Calculated properties

hydrogenated amorphous carbon (a-C:H, 36 at.% H, C96H54 cell), one NH3 molecule, at one cell's bottleneck, in a ring of 21 C atoms, centred 1.25 Å from the nearest atom of the undisturbed glass, closest contact H to H 1.65 Å, at the transition state by r²SCAN+rVV10 (remark: the glass is a bond-switching model; for the intact gas, which may also react with the glass) → Bader charge of the molecule 0.00 e, longest bond length in the molecule 1.018 Å, largest displacement of an atom of the glass 0.86 Å, strain energy of the glass 0.74 eV
4H-silicon carbide, H_i-Mg_Si associate, 4H polytype, charge +1, spin 1, on the quasi-cubic site of Si, about Cs symmetry, nucleus: Si with 4 C at 1.87 to 1.89 Å, 1.87 Å from the atom with the most spin, mean of 2 alike by PBEsol on HSE06 geometries → net spin on the atom (in its Voronoi cell) 0.011 electrons
clean Co(0001), ordered monolayer of the phosphonic acid C12H27O3P (R-PO(OH)2 → RPO3H* + ½ H2, R = dodecyl) by r²SCAN+rVV10 on rev-vdW-DF2 geometries (remark: this kind of calculation missed its lab check) → packing density with the lowest energy per molecule (out of 3.17, 3.81 and 4.76) 3.81 molecules/nm²
polar orthorhombic Hf0.5Zr0.5O2 containing Ge on 3.12% of cation sites and uncompensated V_O on 1.56% of O sites, zero external stress, one Zr16Hf15GeO63 SQS supercell, one domain, index 1 for the long axis and 3 for the polar axis, pointing along P relative to fluorite by r²SCAN (remark: not checked against measurements) → elastic constant C44 87 GPa, elastic constant C55 81 GPa, elastic constant C66 116 GPa
NiAl (nickel monoaluminide) (space group Pm-3m, #221), suspended 0.85 nm diameter [111]-oriented nanowire, wire stoichiometry Al12Ni12, 24 atoms in the 1D unit cell, temperature 300 K, axial current flow by PBEsol on rescaled r²SCAN geometries (remark: not checked against measurements) → ballistic conductance 7.49 G₀, ballistic conductance per cross-sectional area 1.02 ×10¹⁵ S/m², ratio to the bulk's ballistic conductance per area 0.943, ratio to the bulk's conductivity (at the same constant relaxation time) 0.685
gas-phase reaction Al(NEt2)3 → AlH(NEt2)2 + EtN=CHMe by PBE0-D3(BJ) (remark: not checked against measurements; the saddle lies below the separated products) → activation enthalpy at 298 K (one step) 147.6 kJ/mol, activation entropy at 298 K and 1 bar (one step) -6 J/(mol K)
pair of neutral Sb and Tl atoms in vacuum, state: lowest found, energy reference: free atoms by scalar-relativistic r²SCAN (remark: not checked against measurements; lacks spin-orbit coupling, which matters here) → interaction energy (1.2 Å apart) 145.6 eV, interaction energy (1.3 Å apart) 93.95 eV, interaction energy (1.4 Å apart) 60.95 eV, interaction energy (1.5 Å apart) 39.64 eV, interaction energy (1.6 Å apart) 25.70 eV, interaction energy (1.8 Å apart) 10.41 eV
interstitial Ca in a-C:H (36 at.% H), lowest-energy site per supercell, averaged over supercells by PBEsol on r²SCAN geometries (remark: not checked against measurements; the glass is a bond-switching model; charge or spin leaves the guest in some cells; inside a band) → transition level above valence band (+2/+1) -0.03 eV
SF6 adsorbed on bare θ-TaN(0001), ending in Ta, coverage 1.12 per nm², intact by r²SCAN+rVV10 (remark: the surface is metastable, as it has a lower form; at best metastable, as a reacted form is lower in r2SCAN+rVV10) → deformation energy of the surface 0.00 eV, deformation energy of the adsorbate 0.00 eV, interaction energy of the deformed adsorbate and surface -0.25 eV, nonlocal dispersion term of the adsorption energy -0.21 eV
5-layer stack of BN in Ab Ba Cb Bc Cb stacking, site order: bottom to top, uppercase = anion by r²SCAN+rVV10 (remark: not checked against measurements) → conduction band minimum relative to the vacuum above (at M) -1.300 eV, share of the conduction band minimum on layer 1 from the bottom 22 %, share of the conduction band minimum on layer 2 from the bottom 40 %, share of the conduction band minimum on layer 3 from the bottom 26 %, share of the conduction band minimum on layer 4 from the bottom 10 %, share of the conduction band minimum on layer 5 from the bottom 2 %
Ta2O5 in non-crystalline form, reaction Ta-O + HF → Ta-F + H-O of one molecule with one Ta-O bond, post-reaction structure for a 1.84 Å scissile bond chosen as representative, where the attacked tantalum had 6 O ligands and the leaving oxygen bound 2 Ta at 145° to the bond by r²SCAN+rVV10 (remark: a learned potential made the glass; other bonds change too; the attacked bond doesn't fully break) → distance from the attacked Ta to the leaving O 2.13 Å, distance from the attacked Ta to the molecule's F 1.95 Å, distance from the molecule's F to the transferred H 3.08 Å, distance from the leaving O to the transferred H 0.99 Å
gaseous Mo(CO)5(PF3), name: pentacarbonyl(trifluorophosphine)molybdenum by ωB97M-V//ωB97X-D3(BJ) → share of the extra electron's orbital in the relaxed anion that lies outside the free atoms' occupied shells 9 %, root-mean-square radius of the extra electron's orbital in the relaxed anion 2.4 Å
clean Ru(0001), reaction [C4H9S]* + AlCl3 → Cl* + [C4H9S]AlCl2 at a full inhibitor layer of butanethiol (bound by BuSH → C4H9S* + ½ H2; 5.7 per nm²), slab cell with a surface area of 1.57 nm² by r²SCAN+rVV10 → Bader charge of the reacting Ru atom at the transition state 0.08 e, Bader charge of the reacting S atom at the transition state -0.44 e, Bader charge of the reacting Al atom at the transition state 2.42 e, Bader charge of the reacting Cl atom at the transition state -0.76 e
HfZrO4 (HZO) (space group Cmmm, #65), point defect La_Hf by r²SCAN → distance from the La atom to its nearest neighbour, O (charge 0) 2.27 Å, displacement of the La atom from the lattice site (charge 0) 0.34 Å, distance from the La atom to its nearest neighbour, O (charge -1) 2.29 Å, displacement of the La atom from the lattice site (charge -1) 0.13 Å
pair of neutral Ti and La atoms in vacuum, state: lowest found, energy reference: free atoms by scalar-relativistic CCSD(T) (remark: not checked against measurements) → interaction energy (0.9 Å apart) 256.3 eV, interaction energy (1 Å apart) 164.2 eV, interaction energy (1.1 Å apart) 106.1 eV, interaction energy (1.2 Å apart) 70.19 eV, interaction energy (1.3 Å apart) 46.40 eV, interaction energy (1.4 Å apart) 29.97 eV
β-Si3N4(0001) slab carrying 6.0 OH and 6.0 NH surface groups per nm², tetrakis(ethylmethylamido)hafnium adsorbed, slab cell with a surface area of 1.50 nm² by ωB97M-V//r²SCAN+rVV10 (remark: not checked against measurements; the slab has a lower form) → molecular adsorption energy (negative if bound) -1.12 eV
amorphous In-Zn oxide (In:Zn = 2:1), O atom (bonded to 2 In and 1 Zn at 1.99 to 2.05 Å), defect-free, quenched sample 1 by r²SCAN with semicore states (remark: such values missed their lab check; a learned potential made the glass) → quadrupole coupling C_Q of ¹⁷O 4.63 MHz
amorphous oxide with a metal composition of In:Ga:Zn = 5:1:3, Ga atom (bonded to 4 O; 2.59 Å from the defect) at interstitial H (charge -1; as a hydroxyl; nearest metals Ga at 2.4 Å, Ga at 2.6 Å, Zn at 2.6 Å, In at 2.7 Å and In at 2.8 Å) by LAK on r²SCAN geometries (remark: such values missed their lab check; a learned potential made the glass; it may ionize in a larger cell; metals trap two of the electrons, and in HSE06 such forms are almost never as stable as charge +1; includes a lasting rearrangement of the glass) → quadrupole coupling C_Q of ⁷¹Ga 15.1 MHz
wurtzite Al0.75Sc0.25N with hafnium substituted on 6.25% of cation sites and a compensating cation-vacancy concentration of 2.08% of cation sites, (0001) layer biaxially strained by 0%, one Al32Sc12Hf3N48 quasirandom cell, no configurational averaging by LDA (remark: not checked against measurements) → longitudinal sound speed along c at open circuit 8.09 km/s
a fault with a vector of about [0.44 -0.38 0.5], which began as the Al-rich antiphase boundary on (2 1 0) with displacement vector 1/2[1 -1 1] in CsCl-type OsAl by r²SCAN (remark: not checked against measurements; it slid to another displacement vector as it relaxed) → antiphase boundary energy (at the chemical potential of elemental Al) -0.434 J/m²
tetragonal (P42/nmc) HfO2 co-doped with Al on 6.25% and Sc on 6.25% of the cation sites, with compensating vacancies on 3.12% of the O sites, no applied stress, one SQS realization with cell contents Hf28Al2Sc2O62 by GGA-PBEsol (remark: not checked against measurements; the tetragonal cell is distorted, and is tetragonal only on average) → shortest edge of the pseudocubic cell 5.042 Å, middle edge of the pseudocubic cell 5.060 Å, longest edge of the pseudocubic cell 5.125 Å
ZnInGaO4 (space group R3m), Ge on Zn's site, ordered model, charge +2, no free-carrier scattering, 1e20 defects/cm³ by r²SCAN + T-matrix and Boltzmann transport (remark: this method missed its lab check on dopants that give free carriers; the defect's scattering is probably a little low; the real, disordered material conducts heat much less well) → mean phonon-defect scattering rate from the force-constant change alone (0.5 THz) 0.029 ns⁻¹, mean phonon-defect scattering rate from the force-constant change alone (1 THz) 0.53 ns⁻¹, mean phonon-defect scattering rate from the force-constant change alone (1.5 THz) 3.7 ns⁻¹, mean phonon-defect scattering rate from the force-constant change alone (2 THz) 28 ns⁻¹, mean phonon-defect scattering rate from the force-constant change alone (3 THz) 42 ns⁻¹, mean phonon-defect scattering rate from the force-constant change alone (4 THz) 62 ns⁻¹
SiI_ads on molybdenum (321) by r²SCAN+rVV10//rev-vdW-DF2 (remark: the same calculation in rev-vdW-DF2 missed its lab check) → formation energy (against SiH4(g), HI(g) and H2(g)) -2.34 eV
reaction IrCp(CO)2(g) + 1/4 CH3OH(g) → Ir(s) + CpH(g) + 9/4 CO(g) by rev-vdW-DF2 (remark: this method missed its lab check, putting depositions too far uphill) → electronic reaction energy 1.56 eV, reaction free energy with each gas at 1 bar (200 °C) 0.03 eV, reaction free energy with each gas at 1 bar (300 °C) -0.26 eV, reaction free energy with each gas at 1 bar (400 °C) -0.54 eV
α-alumina, H_i-C_O associate, charge +1, C1 symmetry, atom: the defect's C, with 1 H, 1 O and 4 Al as neighbours by r²SCAN → on-site force constant (stiffest axis, with all other atoms held) 51.1 eV/Å², on-site force constant (middle axis, with all other atoms held) 25.2 eV/Å², on-site force constant (softest axis, with all other atoms held) 9.98 eV/Å²
monoclinic gallium oxide, V_Ga-Si_Ga associate, charge -1, spin 1/2, on the Ga site with 4 O at a mean 1.84 Å and the Ga site with 4 O at a mean 1.84 Å, about Cs symmetry, nucleus: O with 3 Ga at 2.01 to 2.07 Å, with the most spin by HSE (remark: this charge is never the stable one) → principal ¹⁷O hyperfine value (smallest in size) 76.7 MHz, principal ¹⁷O hyperfine value (middle in size) 77.3 MHz, principal ¹⁷O hyperfine value (largest in size) -307 MHz, core-polarization part of the isotropic ¹⁷O hyperfine coupling 110 MHz
gas-phase reaction Te(OiPr)2 + H2O → Te(OH)(OiPr) + iPrOH by CCSD(T)//PBE0-D3(BJ) (remark: not checked against measurements) → reaction enthalpy at 298 K 18.3 kJ/mol
GaMe3 adsorbed on bare monoclinic ZrO2(-111), intact molecule, surface coverage 0.75 nm^-2 by r²SCAN+rVV10 → net Bader charge on the adsorbate -0.04 e, vacuum level shift on adsorption -0.11 eV
(101)-oriented alpha-cristobalite SiO2 with 4.9 Q3 Si-OH surface sites per nm², band of the umbrella of CH3 bonded to N (4 modes per cell) at the reacting site before the step O-Hf(C5H5)(NMe2)2* → O-HfH(C5H5)(NMe2)* + MeN=CH2 (earlier: HfCp(NMe2)3 binds at O-H and loses NMe2 as HNMe2), A_cell = 1.6 nm² by r²SCAN+rVV10 (remark: such values missed their lab check in r2SCAN+rVV10) → harmonic wavenumber of the band's lowest mode 1426 cm-1, harmonic wavenumber of the band's highest mode 1459 cm-1
gas-phase reaction Cr(CO)5(NH3) → Cr(CO)4(NH3) + CO by a collision-limit estimate on ωB97M-V//PBE0-D3(BJ) (remark: not checked against measurements) → log10 of an upper bound on the high-pressure rate constant in s⁻¹ (200 °C) 3.8, log10 of an upper bound on the high-pressure rate constant in s⁻¹ (300 °C) 6.4, log10 of an upper bound on the high-pressure rate constant in s⁻¹ (400 °C) 8.3
single-layer WSe2, recoil ejection of Se from the surface, outermost Se atom with 3 Se-W bonds to the surface, 6.259 eV recoil along the outward surface normal, 1.51 nm² cell, 0 K, single trajectory by r²SCAN molecular dynamics → force pulling the Se back (at 14.93 fs) 3.90 eV/Å, force pulling the Se back (at 32.44 fs) 3.55 eV/Å, force pulling the Se back (at 52.03 fs) 2.79 eV/Å, force pulling the Se back (at 86.06 fs) 0.50 eV/Å, force pulling the Se back (at 128.06 fs) 0.30 eV/Å, force pulling the Se back (at 176.06 fs) 0.19 eV/Å
F_O in amorphous In-Ga-Zn-O (In:Ga:Zn = 1:4:1), site: O, original bonds: O–Ga 1.83 Å, O–Ga 1.87 Å, O–In 2.25 Å by r²SCAN (remark: a learned potential made the glass; not checked against measurements; one site in one model) → reaction energy of filling the O vacancy (negative if favourable) (from ½F2, charge 0 when empty and +1 when filled, Fermi level at the conduction band minimum) -4.67 eV, reaction energy of filling the O vacancy (negative if favourable) (from ½F2, charge +2 when empty and +1 when filled, Fermi level at the conduction band minimum) -5.03 eV